Simulation summary

## Ga2Au6BaGe2 [P-1]
DFT-r2SCAN results
DOS(EF): 0.33 per eV per atom

## CrZnMg6O8 [P4/mmm]
r²SCAN+U results
mean atoms-in-molecules (AIM) charge on Mg: 1.75 e
mean atoms-in-molecules (AIM) charge on Zn: 1.28 e
mean atoms-in-molecules (AIM) charge on Cr: 1.41 e
mean atoms-in-molecules (AIM) charge on O: -1.65 e

## PaSbH2 [R-3m]
DFT-r2SCAN results
shortest Pa–H bond length: 2.25 Å
shortest Sb–H bond length: 2.76 Å

## AgZnAlF6 [P-31c]
r²SCAN shifted to the HSE06 gap results
n⊥c (λ = 589 nm): 1.48
RI at 589 nm (along c): 1.47

## CoFeTi2Sb2 [P-4m2]
DFT-r2SCAN results
ΔEf: -0.49 eV/atom

## ZnCaO2 [Pna21]
DFT-r2SCAN results
n(Zn 3d) per atom summed over filled states: 10
occupied Zn 3d band centre relative to the VBM: -4.23 eV
n(O 2p) per atom summed over filled states: 5.4
occupied O 2p band centre relative to the VBM: -1.77 eV

## La2Cs3Br9 [R-3c]
r²SCAN+rVV10 results
cell volume per atom: 38.4 Å³ per atom

## Sr3TeSe2 [P-3m1]
r²SCAN+rVV10 results
Vzz at the Te nucleus: 4.92 ×10²¹ V/m²
electric field gradient asymmetry η at the tellurium nucleus: 0.00
Vzz at the Se nucleus: -1.37 ×10²¹ V/m²
electric field gradient asymmetry η at the selenium nucleus: 0.00